Simulation summary

Crystal	Symmetry	System	Functional	Result
SiTe2 (silicon ditelluride)	Ibam	biaxially strained by +0.75% in the (001) plane	r2SCAN+D3(BJ)	strain-induced change in total energy 0.294 meV atom⁻¹; mean in-plane stress σ_∥ (positive = tensile) 0.181 GPa
ZnBe3S3Se	P3m1	-	r²SCAN	V/N 16.4 Å³/atom
InZn3ScO6	R3m	-	rev-vdW-DF2	theoretical E_g 1.31 eV
ordered ZnSnSb0.5P1.5	C2	-	PET-OMAD-S (machine-learned potential)	V/N 24.1 Å³/atom
Hg6S5Se	C222	-	LMBJ	harmonic average of the effective mass of holes over crystal directions 0.196 m_e
Ag2BaSiSe2S2	Fmm2	-	HSE	ρ_calc 5.031 g/cm³; average nearest-neighbor distance ⟨d_NN⟩ 2.449 Å; a 9.696 Å; b 9.941 Å; length of lattice vector c 8.262 Å; average Se nearest-neighbor distance 2.279 Å
Sr2CaAs2	P-3m1	-	evGW0@r2SCAN	theoretical E_g 1.51 eV
NiPt4Co	P4/mmm	-	PBEsol+SOC	electronic DOS in a window of about ±0.2 eV centered on the Fermi energy 1.294 states/eV per atom; largest local spin magnetic moment μ_spin 1.899 μB; largest single-atom μ_orb (magnitude) 0.057 μB
YMg2Si2	P4/mmm	biaxially strained by -1.6% in the (001) plane	HSE	V/N 19.5 Å³/atom
In2Ni2Sb	P-3m1	at the lattice parameters of Au2In2Sb	GGA-PBEsol	electronic DOS in a window of about ±0.2 eV centered on the Fermi energy 0.637 states/eV per atom
Ru2Ni2GeSi	P4mm	-	MACE-MPA-0 (machine-learned potential)	bulk modulus K 184 GPa
TiSiN2O	Cc	-	r²SCAN	a 9.546 Å; b 5.802 Å; length of lattice vector c 5.084 Å; ρ_calc 2.830 g/cm³; average nearest-neighbor distance ⟨d_NN⟩ 1.707 Å; interaxial angle β in the conventional cell 90.26 °
W2RuPt	I4/mmm	-	GGA-PBEsol	heat of formation -0.18 eV/atom
AlGaNSb	P-4m2	-	vdW-DF3-opt1	theoretical E_g 0.00 eV
Ta2TiB4	Immm	-	rMS-RPBEl	heat of formation -0.91 eV/atom
GaLuCO	R-3m	-	HSE	heat of formation -1.46 eV/atom